Simulation summary

* monoclinic TiTaZrSi₆ (P2): DFT-r2SCAN mean distance between the titanium site and the 10 closest atoms 2.715 Å